Computed values

When TiCr2 (Fd-3m) (+0.5% uniaxial strain along [111]) is calculated with DFT (r2SCAN), the wavenumber of the lowest-lying optical phonon at the Brillouin zone centre (negative if imaginary) is 235.3 cm^-1.
We ran MACE-MPA-0 (machine-learned potential) on NiPtRu2 (No. 99) and found that its single-crystal elastic constant C44 is 148.5 GPa, its Poisson's ratio (Hill) is 0.267, its speed of sound (longitudinal, polycrystalline) is 5.367 km s⁻¹, its shear sound speed (polycrystalline) is 3.026 km s⁻¹ and its elastic-constant Debye temperature T_D is 418.8 K.
We ran DFT (PBEsol) on CuNiZn (No. 74) (remark: without LO-TO splitting) and found that its ω_max(Γ) is 411 cm^-1.
When In2LaNaCl6 (No. 146) is calculated with LAK, the harmonic mean of the directional hole effective masses is 3.282 mₑ.
When AuK2Br3Cl (No. 38) is calculated with r2SCAN+SOC, the ΔE_f is -1.4 eV per atom.
We ran DFT (r2SCAN) on Sn2Se3S (No. 42) and found that its wavenumber of the lowest-lying optical phonon at the Brillouin zone centre (negative if imaginary) is -72.27 cm^-1.
When PdNi2AgSn2 (Cmmm) (+0.8% biaxial strain in the (100) plane) is calculated with HSE12s, the N(E) within ~0.2 eV of E_F is 0.351 states/eV per atom, the E(ε) − E(0) is 1.219 meV/atom and the mean in-plane stress σ_∥ (positive = tensile) is 0.942 GPa.
We ran r2SCAN+D3(BJ)-ATM on BaCd2O3 (Immm) and found that its frequency of the highest optical mode at Γ in the computed cell is 532.7 cm^-1.
When RhLaH6 (No. 166) is calculated with DD-RSH-CAM, the computed band gap is 2.8 eV.
When NbYb6O12 (No. 148) is calculated with hybrid DFT (HSE06), the ΔE_f is -2.6 eV per atom.
We ran DFT (r2SCAN) on Al2Ga2As3Sb (No. 35) and found that its bulk elastic modulus is 68 GPa.
When Al3Cu2CoCa3Sr3 (No. 8) is calculated with hybrid DFT (HSE06), the N(E) within ~0.4 eV of E_F is 0.716 states/eV per atom.
When Ga2MgSeS2Te (No. 1) is calculated with PET-OMat-S (machine-learned potential), the bulk elastic modulus is 34 GPa.
When Zn4SSe2Te (No. 25) is calculated with DFT (r2SCAN), the volume is 23 Å³ per atom.
When Sn3Zr8Ge (No. 89) is calculated with r2SCAN+rVV10, the volume is 22 Å³ per atom.
When Al2GaN3 (No. 119) (-3% equibiaxial strain in (001)) is calculated with DFT (PBEsol) (remark: doubtful), the electron band mass is 0.38 mₑ.